Simulation summary

crystal, symmetry, system, method, remark, result
free-standing (100) slab of polar orthorhombic (Pca21) Hf0.5Zr0.5O2 with 6 cation layers, -, "polar axis c, Hf and Zr in alternate planes, 1×2 cell, bare, doped with 1 Ta for Hf and 1 N for O per 51 Å² cell, dopants in the outermost cation layer at the face with the lower vacuum level before doping", PBEsol on r2SCAN+rVV10 geometries, not checked against measurements; the doped film is only metastable, "Ta substitution energy, monoclinic TaON in, monoclinic HfO2 out -0.107 eV per Ta; dopant-induced change in the vacuum energy difference across the slab (surface with higher E_vac before doping minus the opposite surface) 0.23 eV"
bare WZ ZnO (10-10) surface, -, "etch step (*F)(*O)3ZnF → the surface without it + ZnF2(g) (ZnF2 leaving; once the site has reacted with 2 HF), A_cell = 1.34 nm²", r2SCAN+rVV10, -, "change in perpendicular dipole moment per cell from the starting surface to the end of the step (positive towards the vacuum, any evolved gas removed) 0.68 e Å"
V2N, "P-31m, #162", "O_{i} migration, fast-diffusion direction, parallel to the (001) plane", RPBE + harmonic transition-state theory on rescaled r2SCAN geometries and vibrations, "not checked against measurements; one saddle of the network is mostly a move of host atoms, with an assumed prefactor", base-10 logarithm of the diffusivity D (m²/s) at 100 °C -26.4; base-10 logarithm of the diffusivity D (m²/s) at 400 °C -17.7; base-10 logarithm of the diffusivity D (m²/s) at 800 °C -13.7; Arrhenius activation energy E_a of diffusion at 400 °C 1.44 eV; log₁₀[D₀/(m² s⁻¹)] at 400 °C -7.0
"(La, Na) co-doped SrHfO3 perovskite (1 La and 1 Na on Sr sites per 8 f.u.)", -, "lowest-energy ordering sampled, stress-free Pm structure", DFT (PBEsol), not checked against measurements, "ω_min of the optical phonons at Γ (40-atom cell, nonanalytic term excluded) 65 1/cm; highest long-wavelength optical phonon frequency (40-atom cell, no longitudinal-transverse splitting) 808 1/cm"
monoclinic HfO2, -, "Hf-site Sr next to a F interstitial, in the q = -3 charge state", r2SCAN meta-GGA, such values missed their lab check, "initial-state ΔBE(O 1s) vs. defect-free crystal (single atom at r = 2.1 Å from defect center) -1.45 eV; initial-state ΔBE(O 1s) vs. defect-free crystal (single atom at r = 2.2 Å from defect center) -1.31 eV; initial-state ΔBE(O 1s) vs. defect-free crystal (single atom at r = 2.7 Å from defect center) -0.93 eV; initial-state ΔBE(O 1s) vs. defect-free crystal (single atom at r = 2.8 Å from defect center) -1.06 eV; initial-state ΔBE(O 1s) vs. defect-free crystal (single atom at r = 2.9 Å from defect center) -0.69 eV; initial-state ΔE_B(O 1s), defective minus perfect crystal, for a single atom 3.0 Å from the defect centre (lower signed value of 2 site types there) -0.61 eV"
adsorbate-free Ge(100) with buckled Ge-Ge dimers in a p(2×2) arrangement, -, "C atom (in C4H12NSi; bonded to 3 H and C; one of 2 alike) of the adsorbed product of the step SiH2(NEt2)2 → SiH2(NEt2)* + NEt2*, coverage = 0.78/nm2", r2SCAN on r2SCAN+rVV10 geometries, the product may have lower forms, "ground-state Bader charge of C 0.02 e; net Bader charge of the core-ionized carbon atom, core-hole charge included -1.12 e; Bader electron gain ΔN of the adsorbate in response to core ionization (overestimates the transferred charge) 0.16; range (max − min) of C 1s shifts over like atoms in the initial-state approximation 0.11 eV"
amorphous InGaZnO4 of low density (5.53 g/cm³), -, nearest metal to an H on metal at an O vacancy holding one H (charge -1; with two electrons trapped on metals), r2SCAN ΔSCF, not checked against measurements; a learned potential made the glass; some sites may ionize in a larger cell; some sites aren't minima in HSE06; some sites include a lasting rearrangement of the glass; most sites are probably less stable than at charge +1, 1σ spread of the Ga 2p core-level binding-energy shift over 15 sites where that atom is Ga 0.34 eV
α-quartz SiO2, -, "O-site S next to Si-site Zr, charge +3, spin 1/2, about C1 symmetry, nucleus: O with 2 Si at 1.59 to 1.64 Å, 3.88 Å from the atom with the most spin", r2SCAN on HSE06 geometries, -, quadrupolar coupling constant χ of oxygen-17 -5.44 MHz; atomic spin population (Voronoi partitioning) 0.004 electrons
amorphous oxide of In and Zn in the atomic ratio 1:2, -, "O atom (bonded to 4 Zn; 2.63 Å from the defect) at interstitial H (charge -1; as a hydroxyl; nearest metals Zn at 2.2 Å, In at 2.5 Å, Zn at 2.5 Å, Zn at 2.6 Å and Zn at 2.7 Å)", HSE06 on r2SCAN geometries, "such values missed their lab check; a learned potential made the glass; it may ionize in a larger cell; metals trap two of the electrons, and in HSE06 such forms are almost never as stable as charge +1; includes a lasting rearrangement of the glass", ¹⁷O QCC (C_Q) -3.02 MHz
CuCl (110), -, "ligand transfer Cl* + BBr3 → Br* + BClBr2, which hands Br to a top Cu atom (originally bonded to 3 Cl), 1.60 nm² slab cell", ωB97M-V//r2SCAN+rVV10, "not checked against measurements; the whole slab distorted, so it may not be the real surface", "adsorption energy before reaction (negative if bound) -0.61 eV; reaction energy from the separated reactants to the adsorbed products, before desorption 0.12 eV; energy of the separated products relative to the separated reactants, in the most stable surface configuration found -0.36 eV"
CdS, P63mc, "wurtzite structure, in tension along [2-1-10], other stresses relaxed", RPBE, the same calculation in r2SCAN missed its lab check, "ideal tensile strength (ITS, first local maximum in true stress) 6.51 GPa"
hydroxylated bixbyite In2O3(111) surface with 3.4 bridging OH groups per nm², -, "surface In atom (bonded to 5 O; 1.5 Å below the adsorbate-free surface's top heavy atom) beside the adsorbed product of the step O-InMe2* + H2O → O-InMe(OH)* + CH4 (earlier: InMe3 binds at O-H and loses Me as CH4), coverage = 0.56/nm2", r2SCAN ΔSCF on r2SCAN+rVV10 geometries, "its lab check passed, but had no case like this; the product may have lower forms", XPS chemical shift of In 3d5/2 from the substrate component 0.51 eV; initial-state term of ΔE_B(In 3d5/2) relative to the substrate line 0.46 eV; In 3d5/2 final-state shift vs. the substrate line 0.05 eV